Simulation summary

[r²SCAN0] LiCuSc2Se4 in I-42m, applied [100]–[001] shear of +1.8%: calculated lowest direct band-gap energy E_dir = 3.507 eV
[DD-r²SCANH] TlHGeF6 in P1, using the TlHSnF6 cell parameters: calculated lowest direct band-gap energy E_dir = 9.297 eV
[DFT-HSE06] orthorhombic zinc silicon nitride in Pna21, -1% (001) biaxial strain: calculated lowest direct band-gap energy E_dir = 5.257 eV
[DFT-PBEsol] layered hexagonal MgMoN2, +0.8% (11-20) biaxial strain: calculated lowest direct band-gap energy E_dir = 1.603 eV
[r²SCAN0] zinc-blende InP in F-43m, +1.6% uniaxial strain along [110]: calculated lowest direct band-gap energy E_dir = 2.160 eV [experiment: unstrained InP (F-43m): band gap 1.35 eV (300 K)]
[AM05] Na2TlPSe4 in I-42m, 2 GPa: calculated lowest direct band-gap energy E_dir = 1.943 eV
[DD-RSH-CAM] LaAlF6 in Fm-3m: calculated lowest direct band-gap energy E_dir = 14.07 eV
[B3LYP] ordered Sc0.25In0.25Al0.5N in R-3m, -1.2% (0001) biaxial strain: calculated lowest direct band-gap energy E_dir = 3.938 eV
[HISS] ordered Mg0.5Zn0.5S in Pna21, +1% (001) biaxial strain: calculated lowest direct band-gap energy E_dir = 4.464 eV
[RS-DDH] In5Ga2P5As2 in R3m, -0.75% (0001) biaxial strain: calculated lowest direct band-gap energy E_dir = 0.740 eV
[r²SCAN+rVV10] Sn3PtS6Se2 in P3m1: calculated lowest direct band-gap energy E_dir = 1.675 eV
[DFT-HSE06] Na2HfCl2Br4 in C2/m: calculated lowest direct band-gap energy E_dir = 4.506 eV
[DSH] TiGeSi2O8 in Immm, -1.6% (001) biaxial strain: calculated lowest direct band-gap energy E_dir = 5.047 eV
[DFT-HSE06] Ba3Hf2ZrO9 in P-3m1: calculated lowest direct band-gap energy E_dir = 5.202 eV
[DD-RSH-CAM] Li2SnBr6 in R-3, 4 GPa: calculated lowest direct band-gap energy E_dir = 4.191 eV
[DFT-HSE06] LaSeO in I4/mmm, using the LaSO cell parameters: calculated lowest direct band-gap energy E_dir = 2.390 eV